Simulation summary

mBJ predicts that Pb2ScBiO6 in R-3 (remark: doubtful) has a harmonic average of the effective mass of holes over crystal directions of 1.367 mₑ.
DFT-PBEsol predicts that cubic ScPb2TaO6 in Fm-3m (under an applied pressure of 6 GPa) has a harmonic average of the effective mass of holes over crystal directions of 0.433 mₑ.